Simulation summary

In in place of one Rh atom 1.2 Å below the Rh(110) surface / RPBE on rescaled rev-vdW-DF2 geometries (remark: the same calculation in rev-vdW-DF2 missed its lab check on pure metals) / formation energy of substitutional In at the Rh site relative to InH3(g) − 3/2 H2(g) and Rh(s): -2.41 eV / energy of the impurity at this site relative to the same kind of site 5.2 Å deep (negative means more stable here): -0.52 eV
bond-breaking step that turns adsorbed C2H5 into adsorbed CH3CH plus hydrogen adatom on Al/Co-terminated CoAl(110) / RPBE//rev-vdW-DF2 / activation energy from the adsorbed reactant: 0.30 eV
gaseous SeMe(NMe2) / PBE0-D3(BJ) / electric dipole moment: 1.78 D / highest occupied molecular orbital (HOMO) energy: -6.19 eV / calculated HOMO-LUMO energy gap: 5.88 eV / E_ZPVE: 313.5 kJ mol⁻¹ / S°_298: 356 J/(mol K) / strongest IR band position (harmonic): 2970 1/cm
cubic nickel monoaluminide in Pm-3m, No. 221, Br at a vacancy trap on the Al sublattice / RPBE on rescaled r2SCAN geometries (remark: not checked against measurements; the small cell strains the interstitial, raising its energy; the lone vacancy reconstructs, with one Ni atom moved from its own site to a site of Al) / base-10 logarithm of the number of vacancies per host atom needed to bind half of the bromine atoms at 100 °C: -67.7 / base-10 logarithm of the number of vacancies per host atom needed to bind half of the bromine atoms at 400 °C: -37.3 / base-10 logarithm of the number of vacancies per host atom needed to bind half of the bromine atoms at 800 °C: -23.2